Simulation summary

compound	system	method	quantum tunnelling correction factor at 100 °C from the Eckart model for the highest transition state	quantum tunnelling correction factor at 200 °C from the Eckart model for the highest transition state	quantum tunnelling correction factor at 300 °C from the Eckart model for the highest transition state	quantum tunnelling correction factor at 400 °C from the Eckart model for the highest transition state
abstraction reaction Hf(CH3O)4 + H → Hf(CH3O)3(HCHO) + H2 in the gas phase	-	ωB97M-V//ωB97X-D3(BJ)	3.2	2	1.6	1.4
gas-phase reaction Si(OCH3)3(CH2CH2CH3) + cyclo[OSiH2OSiH2OSiH2] → Si(OCH3)2(CH2CH2CH3)(OSiH2OSiH2OSiH2OCH3)	second reactant: a molecular model of a siloxane ring of three Si; surface modeled: silica	ωB97M-V//ωB97X-D3(BJ)	1	1	1	1